SiH₃CH₃(a) → SiH₂CH₃(a) + H(a) on Si-terminated Mo₃Si(110) predosed to a coverage of 17.0 O atoms/nm², lateral cell area: 1.35 nm² | harmonic transition-state theory on r²SCAN+rVV10//rev-vdW-DF2 (remark: the same calculation in rev-vdW-DF2 missed its lab check on clean surfaces' barriers; the layer has a lower arrangement that the search missed; the surface itself rearranges; counts from the reactant's rearranged layer; the top may be too high, as its layer is in a higher form than the reactant's; the search may have missed a lower arrangement of the layer; may include a further rebuilding of the surface) | log10 of the probability of reaction per impinging gas molecule at 300 °C, provided the layer does not block it -7.6
SiO₂(101) (α-cristobalite, 4.9 single silanols/nm²), band of the antisymmetric C-H stretch of CH3 bonded to O (6 modes per cell) at the reacting site before the step O-Hf(OMe)3* → O-HfH(OMe)2* + H2C=O (earlier: Hf(OMe)4 monomer binds at O-H and loses OMe as MeOH), A_cell = 1.6 nm² | rev-vdW-DF2 | d_avg of the bonds involved in the stretching mode 1.104 Å
amorphous In-Ga-Zn oxide (In:Ga:Zn = 10:1:1), O atom (bonded to 2 In and 1 Ga at 1.99 to 2.08 Å), defect-free, quenched sample 7 | HSE06 on r²SCAN geometries (remark: such values missed their lab check; a learned potential made the glass) | ¹⁷O quadrupolar coupling constant C_Q 3.06 MHz
gas-phase protolysis ScCp3 + CH3OH → Sc(CH3O)Cp2 + CpH | PW6B95-D3(BJ)//ωB97X-D3(BJ) (remark: the same calculation in ωB97M-V missed its lab check on transition metals' reaction enthalpies) | molar reaction enthalpy ΔrH at T = 298 K -30.5 kJ/mol
C on Ga's site with added H near the interface of Si3N4 on the polar faces of GaN, at a depth of 5.7 Å in GaN, measured from interface 1 between its Ga face (0001) and Si₃N₄ | HISS (remark: one site in one model; shallow levels aren't counted; the passivant doesn't stay bonded at the defect) | equilibrium charge state with EF = E_VBM of GaN 2 e | stable charge state at the CBM of GaN 0.00 e
reaction CH3OH* → CH3* + OH* on Mo(110) precovered with 1.1 PhMe per nm², lateral cell area: 1.75 nm² | harmonic transition-state theory on r²SCAN+rVV10//rev-vdW-DF2 (remark: the same calculation in rev-vdW-DF2 missed its lab check on clean surfaces' barriers) | base-10 logarithm of the forward reaction rate constant in s⁻¹ at 200 °C 5.0 | base-10 logarithm of the forward reaction rate constant in s⁻¹ at 300 °C 6.5 | base-10 logarithm of the forward reaction rate constant in s⁻¹ at 400 °C 7.6 | common logarithm of the rate constant of the back reaction in s⁻¹ per site, at 300 °C and unit coverages -12.8
added La atom in a-Al₃O₃N, in the +2 charge state, mean over the most stable site of each cell | r2SCAN (remark: a learned potential made the glass; charge or spin leaves the guest in some cells) | atoms-in-molecules (AIM) charge on La 2.00 e | total magnetic moment 1 μB
surface reaction Rh(CH₂CHCH₂)(CO)* → Rh(CH₂CHCH₂)* + CO* on the (011) face of MnP-type RhSi (lattice axes ordered b < a < c) with Si termination and 15.2 preadsorbed Si per nm², lateral cell area: 1.58 nm² | rev-vdW-DF2 (remark: this method missed its lab check on clean surfaces' barriers; the surface itself rearranges) | reaction barrier measured from the adsorbed reactant 0.40 eV | reverse activation energy relative to the separately adsorbed products 0.45 eV
amorphous In-Ga mixed oxide with a molar In-to-Ga ratio of 2:1, Ga atom (neighbours O at 1.84, 1.89, 1.99, 2.02, 2.11 and 2.24 Å; nearest metal Ga at 2.90 Å; 2.59 Å from the defect) at interstitial H (charge +1; as a hydroxyl; nearest metals Ga at 2.6 Å, In at 2.7 Å, In at 2.8 Å, In at 2.8 Å and Ga at 3.1 Å) | HSE06 on r²SCAN geometries (remark: such values missed their lab check; a learned potential made the glass) | ⁷¹Ga QCC (C_Q) 20.7 MHz | quadrupolar asymmetry 0.65
hydroxyl-covered monoclinic HfO₂(1̄11) with OH densities of 2.3 nm⁻² (terminal) and 2.3 nm⁻² (bridging), Hf atom (in C9H23HfN3; bonded to 3 N, and to 2 O of the surface) of the adsorbed product of the step O-Hf(NEtMe)3* + O → O-Hf(NEtMe)2(NMeCHMe)* + OH (earlier: Hf(NEtMe)4 binds at O-H and loses NEtMe as HNEtMe), 0.76 nm⁻² coverage | PBEsol ΔSCF on r²SCAN+rVV10 geometries (remark: its lab check passed, but had no case like this; the product may have lower forms; less sure for a transition metal in a compound) | ΔBE(Hf 4f7/2) vs. the substrate peak -0.93 eV
P21/c phase of Hf₀.₅Zr₀.₅O₂, in-plane lattice fixed to the polar phase's (101) plane at +2% biaxial strain, most stable orientation of this phase, one Hf₁₆Zr₁₆O₆₄ special quasirandom structure | HSE06 on r²SCAN+rVV10 geometries (remark: not checked against measurements) | HOMO offset relative to the polar Pca2_1 film, with levels aligned at the anions -0.19 eV | conduction-band offset relative to the polar Pca21 film (anion-aligned) -0.04 eV
diffusion of the pair of substitutional Ti and a vacancy on Al sites along the Σ3 (111)[11̄0] symmetric tilt grain boundary in CsCl-type RhAl | RPBE (remark: not checked against measurements) | activation energy for migration along [11̄0] 2.42 eV | activation energy for migration along [112̄] 2.42 eV | migration barrier along the easiest direction, referenced to bulk -0.20 eV | migration barrier in the easiest direction minus the bulk's, plus the segregation energy -1.18 eV